Computed values

Crystal	Space group	Theory	Result
CrRuRhGa	F-43m	r2SCAN	elastic stiffness C11 372 GPa; elastic stiffness C12 157 GPa; elastic stiffness C44 153 GPa
Ba2AgF8	Immm	r2SCAN	electron effective mass for density of states calculations 11 m_e; 300 K effective density of conduction-band states N_C 8.9e+20 cm⁻³; energy separation to the next conduction band of the same spin 0.58 eV; hole effective mass 12 m_e; valence-band density-of-states effective mass 21 m_e; effective DOS N_v (T = 300 K) 2.4e+21 cm⁻³